Computed values

r²SCAN run on LiNO3 (space group R-3c, no. 167), (10-14) surface plane, O-terminated, with LiNO beneath finished: filled surface states above valence top = 0.33 eV, tensile surface stress averaged over directions = 0.6 N/m
r²SCAN run on BaCu2S2 (space group I4/mmm, no. 139), (103) surface plane, Cu-terminated, with S beneath finished: filled surface states above valence top = 0.39 eV, tensile surface stress averaged over directions = 0.7 N/m
r²SCAN run on Na3In2(PO4)3 (space group C2/c), (010) surface, ending in half a plane of Na2O4 over Na finished: filled surface states above valence top = 0.93 eV, empty surface states below conduction bottom = 0.38 eV, tensile surface stress averaged over directions = 0.9 N/m
r²SCAN run on La4MnOS6 (space group P63mc), (11-20) surface, ending in S over LaS and La2MnOS2 finished: filled surface states above valence top = 0.18 eV, tensile surface stress averaged over directions = 0.1 N/m
r²SCAN run on chalcopyrite MgP2Sn, (001) surface plane, terminated by half a layer of P, with MgSn beneath finished: filled surface states above valence top = 0.62 eV, empty surface states below conduction bottom = 0.62 eV, tensile surface stress averaged over directions = 1.0 N/m
r²SCAN run on wollastonite (CaO3Si) (space group P-1, no. 2), (010) surface plane, Si-terminated, with CaO beneath finished: filled surface states above valence top = 0.32 eV, empty surface states below conduction bottom = 1.14 eV, tensile surface stress averaged over directions = 0.4 N/m
r2SCAN+U run on FeAlF6 (space group R-3), (10-14) surface, ending in F over F and FeAlF2 finished: filled surface states above valence top = 1.59 eV, tensile surface stress averaged over directions = -0.2 N/m
r2SCAN+rVV10 run on vacancy-ordered double perovskite Cl6Cs2Sn (space group Fm-3m, no. 225), (110) surface plane, terminated by 2 Cl, with Cs2SnCl2 beneath finished: filled surface states above valence top = 0.18 eV, tensile surface stress averaged over directions = 0.0 N/m
r²SCAN run on CMgN2 (space group P6_3/mmc, no. 194), (10-11) surface plane, terminated by half a layer of Mg, with N beneath finished: filled surface states above valence top = 0.24 eV, empty surface states below conduction bottom = 0.95 eV, tensile surface stress averaged over directions = -0.4 N/m
r²SCAN run on Ag2BaO2 (space group I4_1/amd, no. 141), (101) surface plane, terminated by half a layer of Ag, with BaO beneath finished: filled surface states above valence top = 0.31 eV, empty surface states below conduction bottom = 0.37 eV, tensile surface stress averaged over directions = 0.4 N/m
r²SCAN run on Yb2(C2O4)(HPO3)2·4H2O (space group P-1), (100) surface, ending in OH (out of OH2) over H (out of OH2) and O finished: filled surface states above valence top = 0.27 eV, tensile surface stress averaged over directions = 0.6 N/m
r²SCAN run on AgCa2FeO3Se (space group P4/nmm, no. 129), (102) surface plane, terminated by half a layer of O, with Fe, half a layer of O and Ca beneath finished: filled surface states above valence top = 0.80 eV, empty surface states below conduction bottom = 0.35 eV, tensile surface stress averaged over directions = 1.4 N/m